First-principles data

When a neutral Ga monovacancy (VGa) (4-fold site) in Ga2CS (space group P3m1, No. 156) (+2% biaxial epitaxial strain on (0001) (ordered-phase indexing), 36-atom simulation cell, elemental phases as reference) is calculated with PBE+D3 (remark: doubtful: it includes the strain energy of another functional's geometry), the formation enthalpy is 3.02 eV.